Calculated properties

thallium lead iodide Tl$_{6}$PbI$_{8}$ [Fm$\bar{3}$m]
functional: r2SCAN+rVV10
formation energy from the elements: -0.7 eV/atom

Cs3 O4 [P$\bar{1}$]
functional: r2SCAN+rVV10
formation energy from the elements: -1.1 eV/atom

GaSn2Bi [I-42d]
functional: PBEsol
formation energy from the elements: 0.1 eV/atom

scandium chloride ScCl [R$\bar{3}$m]
functional: rev-vdW-DF2
formation energy from the elements: -1.6 eV/atom

Cs2 Ge1 Te4 [Pnma]
functional: r2SCAN
formation energy from the elements: -0.7 eV/atom

hafnium tantalum nitride HfTa$_{3}$N$_{6}$ [Ia$\bar{3}$]
functional: r2SCAN
formation energy from the elements: -1.4 eV/atom

Ba3CaTi4(PO4)8 [C2/m], no spin
functional: r2SCAN+U
formation energy from the elements: -3.0 eV/atom

Sb4 Se1 Y5 [Immm]
functional: r2SCAN+rVV10
formation energy from the elements: -1.5 eV/atom

Ag2 Hg1 S4 Si1 [I$\bar{4}$2m]
functional: r2SCAN
formation energy from the elements: -0.4 eV/atom

erbium platinum silicide ErPt$_{2}$Si [Pnma]
functional: r2SCAN
formation energy from the elements: -1.3 eV/atom

EuY [P-3m1]
functional: r2SCAN
formation energy from the elements: 0.0 eV/atom

LaIrSiN [P4/nmm]
functional: r2SCAN
formation energy from the elements: -1.4 eV/atom

ordered CdSnAs$_{0.5}$P$_{1.5}$ [C2]
functional: r2SCAN+rVV10
formation energy from the elements: -0.2 eV/atom

Al1 O3 Sb1 [R3m]
functional: r2SCAN+rVV10
formation energy from the elements: -2.3 eV/atom

yttrium gallium silicide Y$_{4}$Ga$_{3}$Si [Pmm2]
functional: r2SCAN
formation energy from the elements: -0.8 eV/atom

lithium cadmium tin selenide Li$_{2}$CdSnSe$_{4}$ [I$\bar{4}$2m]
functional: r2SCAN+rVV10
formation energy from the elements: -0.9 eV/atom

Cl48 Cr1 K7 Rb16 Rh8 [P1]
functional: HSEsol
formation energy from the elements: -1.6 eV/atom

Li-Ga compound Li$_{3}$Ga$_{2}$ [R$\bar{3}$m]
functional: r2SCAN
formation energy from the elements: -0.4 eV/atom

ordered GaSb$_{0.875}$As$_{0.125}$ [F$\bar{4}$3m]
functional: r2SCAN+rVV10
formation energy from the elements: -0.2 eV/atom

Cd-In-Bi compound Cd$_{2}$InBi$_{5}$ [Cm]
functional: r2SCAN+rVV10
formation energy from the elements: 0.1 eV/atom

cesium yttrium copper sulfide CsY$_{2}$CuS$_{4}$ [Cmcm]
functional: r2SCAN+rVV10
formation energy from the elements: -1.9 eV/atom

cadmium telluride CdTe [P6$_{2}$22]
functional: r2SCAN+rVV10
formation energy from the elements: -0.4 eV/atom
expt.: CdTe (zincblende, F-43m): formation enthalpy = -0.5224 eV/atom (300 K)

ordered Cd$_{0.5}$Zn$_{0.5}$Se$_{0.5}$S$_{0.5}$ [R3m]
functional: HSE06+D3
formation energy from the elements: -0.8 eV/atom

Li2Al2Se3S [C2]
functional: r2SCAN
formation energy from the elements: -1.3 eV/atom